{"formula": "RbMgInO3", "sg": "#63", "xc": "DFT-r2SCAN", "rubidium 4p occupation number per atom": 5.9, "barycentre of the filled part of the Rb 4p band referenced to the valence band edge Ev [eV]": -9.35, "indium 5s occupation number per atom": 0.6, "barycentre of the filled part of the In 5s band referenced to the valence band edge Ev [eV]": -4.70, "indium 5p occupation number per atom": 0.8, "barycentre of the filled part of the In 5p band referenced to the valence band edge Ev [eV]": -2.69}
{"formula": "Sr7Bi3N2", "sg": "#65", "xc": "r²SCAN+rVV10", "bismuth 6s occupation number per atom": 1.8, "band center ε_6s − EF of occupied Bi states [eV]": -9.90, "bismuth 6p occupation number per atom": 4.7, "band center ε_6p − EF of occupied Bi states [eV]": -1.34, "nitrogen 2p occupation number per atom": 4.8, "band center ε_2p − EF of occupied N states [eV]": -1.09}
{"formula": "C6H8N10", "sg": "#14", "xc": "r²SCAN+rVV10", "carbon 2p occupation number per atom": 1.9, "barycentre of the filled part of the C 2p band referenced to the valence band edge Ev [eV]": -5.91, "hydrogen 1s occupation number per atom": 0.5, "barycentre of the filled part of the H 1s band referenced to the valence band edge Ev [eV]": -7.26, "nitrogen 2p occupation number per atom": 3.9, "barycentre of the filled part of the N 2p band referenced to the valence band edge Ev [eV]": -4.05}
{"formula": "Sc5PtCu4", "sg": "#123", "xc": "DFT-r2SCAN", "scandium 3d occupation number per atom": 1.9, "band center ε_3d − EF of occupied Sc states [eV]": -2.09, "platinum 5d occupation number per atom": 9.0, "band center ε_5d − EF of occupied Pt states [eV]": -3.85, "copper 3d occupation number per atom": 9.7, "band center ε_3d − EF of occupied Cu states [eV]": -3.34}
{"formula": "Bi2CdCoO6", "sg": "#1", "xc": "r²SCAN+U", "cobalt 3d occupation number per atom": 7.1, "barycentre of the filled part of the Co 3d band referenced to the valence band edge Ev [eV]": -2.72, "oxygen 2p occupation number per atom": 5.1, "barycentre of the filled part of the O 2p band referenced to the valence band edge Ev [eV]": -3.05}
{"formula": "La8RhIn2", "sg": "#12", "xc": "DFT-r2SCAN", "lanthanum 5d occupation number per atom": 2.3, "band center ε_5d − EF of occupied La states [eV]": -1.33, "lanthanum 4f occupation number per atom": 0.1, "band center ε_4f − EF of occupied La states [eV]": -1.09, "rhodium 4d occupation number per atom": 8.2, "band center ε_4d − EF of occupied Rh states [eV]": -2.80}
{"formula": "Rb2AgSb", "sg": "#63", "xc": "r²SCAN+rVV10", "rubidium 4p occupation number per atom": 6.0, "barycentre of the filled part of the Rb 4p band referenced to the valence band edge Ev [eV]": -11.91, "silver 4d occupation number per atom": 9.9, "barycentre of the filled part of the Ag 4d band referenced to the valence band edge Ev [eV]": -3.83, "antimony 5s occupation number per atom": 1.7, "barycentre of the filled part of the Sb 5s band referenced to the valence band edge Ev [eV]": -8.07}
{"formula": "La3Pd2Al9", "sg": "Immm", "xc": "DFT-r2SCAN", "aluminum 3p occupation number per atom": 2.2, "band center ε_3p − EF of occupied Al states [eV]": -2.91}
{"formula": "Y2CoIr3Si4", "sg": "#115", "xc": "DFT-r2SCAN", "yttrium 4d occupation number per atom": 2.1, "band center ε_4d − EF of occupied Y states [eV]": -2.96, "cobalt 3d occupation number per atom": 8.0, "band center ε_3d − EF of occupied Co states [eV]": -1.73, "iridium 5d occupation number per atom": 8.1, "band center ε_5d − EF of occupied Ir states [eV]": -3.57}
{"formula": "FeAlF6", "sg": "P-31c", "xc": "r²SCAN+U", "iron 3d occupation number per atom": 5.5, "barycentre of the filled part of the Fe 3d band referenced to the valence band edge Ev [eV]": -4.79, "aluminum 3p occupation number per atom": 0.5, "barycentre of the filled part of the Al 3p band referenced to the valence band edge Ev [eV]": -3.28, "fluorine 2p occupation number per atom": 5.7, "barycentre of the filled part of the F 2p band referenced to the valence band edge Ev [eV]": -1.91}
{"formula": "TlPu2F8", "sg": "#12", "xc": "r²SCAN+U", "thallium 6s occupation number per atom": 1.9, "band center ε_6s − EF of occupied Tl states [eV]": -3.62, "thallium 6p occupation number per atom": 0.3, "band center ε_6p − EF of occupied Tl states [eV]": -5.52, "plutonium 6d occupation number per atom": 1.0, "band center ε_6d − EF of occupied Pu states [eV]": -6.17}
{"formula": "LaAg6Si2", "sg": "#123", "xc": "DFT-r2SCAN", "lanthanum 5d occupation number per atom": 2.3, "band center ε_5d − EF of occupied La states [eV]": -2.60, "lanthanum 4f occupation number per atom": 0.2, "band center ε_4f − EF of occupied La states [eV]": -2.09, "silver 4d occupation number per atom": 9.8, "band center ε_4d − EF of occupied Ag states [eV]": -4.99}
{"formula": "As2Se2S", "sg": "#2", "xc": "r²SCAN+rVV10", "arsenic 4s occupation number per atom": 1.8, "barycentre of the filled part of the As 4s band referenced to the valence band edge Ev [eV]": -11.06, "arsenic 4p occupation number per atom": 2.9, "selenium 4p occupation number per atom": 4.2, "barycentre of the filled part of the Se 4p band referenced to the valence band edge Ev [eV]": -3.08, "sulfur 3p occupation number per atom": 4.4}
{"formula": "CsCoHP3O10", "sg": "#5", "xc": "r²SCAN+U", "cesium 5p occupation number per atom": 6.0, "barycentre of the filled part of the Cs 5p band referenced to the valence band edge Ev [eV]": -5.52, "cobalt 3d occupation number per atom": 6.7, "barycentre of the filled part of the Co 3d band referenced to the valence band edge Ev [eV]": -4.77, "hydrogen 1s occupation number per atom": 0.4, "barycentre of the filled part of the H 1s band referenced to the valence band edge Ev [eV]": -7.37}
{"formula": "NaNbF5", "sg": "#15", "xc": "DFT-r2SCAN", "niobium 4d occupation number per atom": 2.5, "barycentre of the filled part of the Nb 4d band referenced to the valence band edge Ev [eV]": -5.43, "fluorine 2p occupation number per atom": 5.6, "barycentre of the filled part of the F 2p band referenced to the valence band edge Ev [eV]": -6.36}
{"formula": "NaLa2GaS5", "sg": "#36", "xc": "DFT-r2SCAN", "sulfur 3p occupation number per atom": 4.8, "barycentre of the filled part of the S 3p band referenced to the valence band edge Ev [eV]": -1.94}
{"formula": "V2AlC", "sg": "#160", "xc": "DFT-r2SCAN", "vanadium 3d occupation number per atom": 3.9, "band center ε_3d − EF of occupied V states [eV]": -2.60, "aluminum 3p occupation number per atom": 2.3, "band center ε_3p − EF of occupied Al states [eV]": -3.50, "carbon 2p occupation number per atom": 3.3, "band center ε_2p − EF of occupied C states [eV]": -4.67}
{"formula": "Ba4RhCu2Zn", "sg": "#187", "xc": "r²SCAN+rVV10", "zinc 3d occupation number per atom": 10, "band center ε_3d − EF of occupied Zn states [eV]": -7.40}
{"formula": "Ba8PtIn2", "sg": "#12", "xc": "DFT-r2SCAN", "indium 5p occupation number per atom": 3.3, "band center ε_5p − EF of occupied In states [eV]": -0.83}
{"formula": "MgPd4Zn2Ge", "sg": "#123", "xc": "DFT-r2SCAN", "palladium 4d occupation number per atom": 9.5, "band center ε_4d − EF of occupied Pd states [eV]": -3.49, "zinc 3d occupation number per atom": 10, "band center ε_3d − EF of occupied Zn states [eV]": -7.61, "germanium 4s occupation number per atom": 1.5, "band center ε_4s − EF of occupied Ge states [eV]": -9.46}
{"formula": "Y6As2TeSe3", "sg": "#12", "xc": "r²SCAN+rVV10", "yttrium 4d occupation number per atom": 2.1, "arsenic 4s occupation number per atom": 1.5, "band center ε_4s − EF of occupied As states [eV]": -11.62, "arsenic 4p occupation number per atom": 3.9, "band center ε_4p − EF of occupied As states [eV]": -3.49, "tellurium 5s occupation number per atom": 1.6}
{"formula": "K4PdPu3O12", "sg": "#229", "xc": "r²SCAN+U", "plutonium 5f occupation number per atom": 4.7, "barycentre of the filled part of the Pu 5f band referenced to the valence band edge Ev [eV]": -2.16, "oxygen 2p occupation number per atom": 4.6, "barycentre of the filled part of the O 2p band referenced to the valence band edge Ev [eV]": -2.82}
{"formula": "Tl2Mn2InSe6", "sg": "#12", "xc": "r²SCAN+rVV10", "thallium 6s occupation number per atom": 1.8, "band center ε_6s − EF of occupied Tl states [eV]": -5.02, "thallium 6p occupation number per atom": 1.1, "manganese 3d occupation number per atom": 5.3, "band center ε_3d − EF of occupied Mn states [eV]": -3.55, "indium 5s occupation number per atom": 1.0}
{"formula": "CrTiMoO6", "sg": "#102", "xc": "r²SCAN+U", "chromium 3d occupation number per atom": 4.0, "barycentre of the filled part of the Cr 3d band referenced to the valence band edge Ev [eV]": -2.40, "titanium 3d occupation number per atom": 1.8, "barycentre of the filled part of the Ti 3d band referenced to the valence band edge Ev [eV]": -4.31, "molybdenum 4d occupation number per atom": 3.5, "barycentre of the filled part of the Mo 4d band referenced to the valence band edge Ev [eV]": -4.41}
{"formula": "Cs2RbBAs2", "sg": "C2/c", "xc": "r²SCAN+rVV10", "cesium 5p occupation number per atom": 6.0, "barycentre of the filled part of the Cs 5p band referenced to the valence band edge Ev [eV]": -9.00, "rubidium 4p occupation number per atom": 6.0, "barycentre of the filled part of the Rb 4p band referenced to the valence band edge Ev [eV]": -11.93, "boron 2p occupation number per atom": 2.5, "arsenic 4s occupation number per atom": 1.6}
{"formula": "W5Mo", "sg": "#65", "xc": "DFT-r2SCAN", "tungsten 5d occupation number per atom": 4.9, "band center ε_5d − EF of occupied W states [eV]": -3.22, "molybdenum 4d occupation number per atom": 5.2, "band center ε_4d − EF of occupied Mo states [eV]": -3.12}
{"formula": "TbMn6Ge6", "sg": "#191", "xc": "DFT-r2SCAN", "terbium 5d occupation number per atom": 2.5, "band center ε_5d − EF of occupied Tb states [eV]": -3.13, "manganese 3d occupation number per atom": 5.9, "band center ε_3d − EF of occupied Mn states [eV]": -2.07, "germanium 4s occupation number per atom": 1.4, "band center ε_4s − EF of occupied Ge states [eV]": -8.95}
{"formula": "TlCdPS4", "sg": "P21/m", "xc": "r²SCAN+rVV10", "sulfur 3p occupation number per atom": 4.7, "barycentre of the filled part of the S 3p band referenced to the valence band edge Ev [eV]": -2.33}
{"formula": "YbPS4", "sg": "#142", "xc": "DFT-r2SCAN", "ytterbium 5d occupation number per atom": 1.8, "ytterbium 4f occupation number per atom": 13.4, "barycentre of the filled part of the Yb 4f band referenced to the valence band edge Ev [eV]": -1.36, "phosphorus 3p occupation number per atom": 2.8, "sulfur 3p occupation number per atom": 4.5, "barycentre of the filled part of the S 3p band referenced to the valence band edge Ev [eV]": -2.25}
{"formula": "Ag3CrS4", "sg": "Pmn21", "xc": "DFT-r2SCAN", "silver 4d occupation number per atom": 9.7, "band center ε_4d − EF of occupied Ag states [eV]": -3.69, "chromium 3d occupation number per atom": 4.9, "band center ε_3d − EF of occupied Cr states [eV]": -2.88, "sulfur 3p occupation number per atom": 4.7, "band center ε_3p − EF of occupied S states [eV]": -3.36}
{"formula": "MgRuAl11", "sg": "#12", "xc": "DFT-r2SCAN", "ruthenium 4d occupation number per atom": 7.7, "band center ε_4d − EF of occupied Ru states [eV]": -3.01, "aluminum 3p occupation number per atom": 2.2, "band center ε_3p − EF of occupied Al states [eV]": -4.38}
{"formula": "C14H13ClHgN4O3", "sg": "Cc", "xc": "r²SCAN+rVV10", "mercury 5d occupation number per atom": 9.8, "barycentre of the filled part of the Hg 5d band referenced to the valence band edge Ev [eV]": -6.76, "carbon 2p occupation number per atom": 2.8, "barycentre of the filled part of the C 2p band referenced to the valence band edge Ev [eV]": -5.33, "oxygen 2p occupation number per atom": 4.4, "barycentre of the filled part of the O 2p band referenced to the valence band edge Ev [eV]": -4.48}